When an atomically thin sheet of InS (indium monosulfide) is calculated with PBE+D3(BJ), the a-axis length is 3.875 Å, the average nearest-neighbor distance ⟨d$_{NN}$⟩ is 2.538 Å and the geometric thickness (center to center of the outermost atoms) is 5.198 Å.

We ran DFT (PBE) on MgSO (R3m) (remark: doubtful: it includes the strain energy of another functional's geometry) and found that its ΔH$_f$ is -1.20 eV atom⁻¹.

When FeNiB2 (Pmn21) is calculated with r2SCAN meta-GGA, the near-Fermi-level density of states (DOS, window half-width ≈ 0.4 eV) is 0.429 states/eV per atom.

When CoCrNiSb$_2$Ti (#160) (SL with (m, n) = (2, 2)) is calculated with DFT (PBEsol), the total magnetic moment per atom is 0.50 μB/atom.

When Pb4MnFeSe4Te2 (P3m1) (2 + 2 superlattice) is calculated with DFT (PBEsol), the mean atomic volume is 26.0 Å^3/atom.

We ran DFT (PBEsol) on Fe$_6$NiPt (#123) (SL with (m, n) = (2, 2)) and found that its near-Fermi-level density of states (DOS, window half-width ≈ 0.4 eV) is 1.032 states/eV per atom, its degree of spin polarisation around E$_F$ is -45.73 % and its largest local magnetic moment (spin contribution) is 2.745 μ_B.

When Ge$_3$Se$_2$SnTe$_2$ (#160) (SL with (m, n) = (2, 2)) is calculated with r2SCAN meta-GGA, the ΔH$_f$ is -0.15 eV atom⁻¹.

When SSeTi (#156) (SL with (m, n) = (3, 3)) is calculated with r²SCAN+D3(BJ) (remark: doubtful), the near-Fermi-level density of states (DOS, window half-width ≈ 0.4 eV) is 0.199 states/eV per atom.

We ran PBE+D3(BJ) on an atomically thin sheet of TiSe$_2$ (titanium diselenide) (parallel-stacked bilayer with Se directly above non-interfacial Se) and found that its a-axis length is 3.477 Å, its average nearest-neighbor distance ⟨d$_{NN}$⟩ is 2.543 Å, its geometric thickness (center to center of the outermost atoms) is 9.075 Å and its center-to-center interlayer distance is 5.939 Å.

When InGaAl4P2As4 (Pmm2) (1 + 1 superlattice) is calculated with DFT (PBE), the mean atomic volume is 23.5 Å^3/atom.

When HgN$_2$Si (#156) is calculated with DFT (PBE) (remark: doubtful), the near-Fermi-level density of states (DOS, window half-width ≈ 0.4 eV) is 0.104 states/eV per atom.

We ran DFT (PBEsol) on a sheet of SnO2 (two layers, turned 180°, O over Sn) (remark: doubtful) and found that its ionization potential (IP) is 8.26 eV.

We ran r²SCAN+rVV10 on an atomically thin sheet of ZrNBr (zirconium nitride bromide) and found that its ionization potential (IP) is 6.61 eV.

When an atomically thin sheet of Bi$_2$Se$_2$Te is calculated with HSE06@PBE, the theoretical minimum direct band gap is 1.836 eV.

When an atomically thin sheet of ZrS$_2$ (zirconium disulfide) (bilayer, 180° twist, S on top of Zr) is calculated with rev-vdW-DF2 (remark: doubtful), the ionization potential (IP) is 6.55 eV.

When S$_2$Se$_2$SnZr (#35) (SL with (m, n) = (4, 4)) is calculated with SCAN, the near-Fermi-level density of states (DOS, window half-width ≈ 0.4 eV) is 0.143 states/eV per atom.